DFT results

Formula; Case; Functional; Remark; Result
fluorinated wurtzite ZnO(10-10), with 11.9 F per nm²; "surface Zn atom (bonded to F and 2 O, and to Cl of the adsorbate; 1.0 Å below the adsorbate-free surface's top heavy atom) beside reacted SiCl4 (split into Cl3Si (on O) and Cl (on Zn)), coverage 0.75 per nm²"; PBEsol ΔSCF on r2SCAN+rVV10 geometries; "its lab check passed, but had no case like this; the surface is metastable, as it has a lower form; other products may be lower"; Zn 2p3/2 relative binding energy (substrate line set to zero) 0.60 eV
bare zinc-blende ZnS(110); "surface Zn atom (bonded to 2 S, and to O of the adsorbate; 0.4 Å below the adsorbate-free surface's top heavy atom; one of 2 alike) beside reacted O3 (split into 3 × O (on S and Zn)), coverage 0.82 per nm²"; HSE06 ΔSCF on r2SCAN+rVV10 geometries; "its lab check passed, but had no case like this; other products may be lower"; Zn 2p3/2 relative binding energy (substrate line set to zero) 0.06 eV
hydroxylated monoclinic HfO2(-111), with 2.3 terminal OH, 2.3 bridging OH and 2.3 H2O per nm²; "Zn atom (in C2H5Zn; bonded to C, and to 3 O of the surface) of the adsorbed product of the step O-H* + ZnEt2 → O-ZnEt* + C2H6, coverage 0.76 per nm²"; PBEsol ΔSCF on r2SCAN+rVV10 geometries; "not checked against measurements; the product may have lower forms"; Zn 2p3/2 BE shift referenced to Zn bonded to 2 C in the free diethylzinc molecule -2.24 eV
hydroxylated (010) surface of β-Ga2O3 with OH densities of 5.8 nm⁻² (terminal) and 5.8 nm⁻² (bridging); Zn atom (bonded to 4 O of the surface) of the adsorbed product of the step O-H* + O-ZnEt* → (O)2Zn* + C2H6 (earlier: ZnEt2 binds at O-H and loses Et as C2H6), coverage 0.73 per nm²; HSE06 ΔSCF on r2SCAN+rVV10 geometries; "not checked against measurements; the product may have lower forms"; Zn 2p3/2 BE shift referenced to Zn bonded to 2 C in the free diethylzinc molecule -1.21 eV
Ru(0001)-(2×2) with 0.25 ML of O in hcp sites; "Zn atom (in CH3Zn; bonded to C, and to 3 Ru of the surface) of reacted ZnMe2 (split into CH3Zn (on Ru) and CH3 (on Ru)), coverage 0.99 per nm²"; PBEsol ΔSCF on r2SCAN+rVV10 geometries; "not checked against measurements; other products may be lower"; core-level Zn 2p3/2 binding-energy shift (relative to Zn bonded to 2 C in gaseous ZnMe2, after adding the adsorbate-free surface's work function) -2.30 eV
amorphous InGaZnO4 with 6.9 OH groups/nm²; "surface Zn atom (bonded to 4 O; 2.5 Å below the adsorbate-free surface's top heavy atom) beside the adsorbed product of the step O-AlEt2* + H2O → O-AlEt(OH)* + C2H6 (earlier: AlEt3 monomer binds at O-H and loses Et as C2H6), coverage 0.86 per nm²"; PBEsol ΔSCF on r2SCAN+rVV10 geometries; "its lab check passed, but had no case like this; one small patch, and a learned potential made the glass; the surface is metastable, as it has a lower form; the product may have lower forms"; Zn 2p3/2 relative binding energy (substrate line set to zero) 0.16 eV